{"compound": "FeSi-type PtAl", "system": "point defect Mo_Al, 1 in 16", "method": "DFT-r2SCAN", "average DOS within approximately ±0.4 eV of the Fermi level [states/eV per atom]": 0.249, "spin polarisation in the vicinity of the Fermi level [%]": 30.70, "highest spin moment of any atom [Bohr magnetons]": 1.236}
{"compound": "copper(II) chromate", "space_group": "C2/c, no. 15", "system": "point defect V_O⁰ (site 2 of 2), 36-atom cell", "method": "DFT-PBEsol", "average nearest-neighbor outward relaxation at the defect site [Å]": -0.196, "largest host-atom relaxation distance [Å]": 1.504}
{"compound": "CaRh2GaGe", "space_group": "I4mm, no. 107", "system": "point defect V_Ca⁰, 25-atom cell, from the pure elements", "method": "DFT-HSE06", "remark": "doubtful: it includes the strain energy of another functional's geometry", "defect formation enthalpy ΔH_f [eV]": 3.57}
{"compound": "MgNi2Cu3(0001) surface", "space_group": "R-3m, no. 166", "system": "18.8 Å film", "method": "HSEsol", "remark": "doubtful", "average DOS within approximately ±0.2 eV of the Fermi level [states/eV per atom]": 0.453}